formula	symmetry	case	method	result
VBiCl₆	R-3	+1% uniaxial deformation along [0001]	LDA	density of states within about 0.2 eV of the Fermi level 0.737 states/eV per atom; spin polarisation near the Fermi level 100 %; largest spin moment on one atom 1.746 μB; energy relative to the unstrained cell 0.336 meV/atom; uniaxial stress, positive in tension 0.458 GPa
Co₇Nb₂	C2/m	-	PBEsol+DMFT	largest lasting moment of a d shell in the paramagnet 0.412 μB; largest instantaneous moment of a d shell 1.746 μB; mass enhancement of the quasiparticles 1.599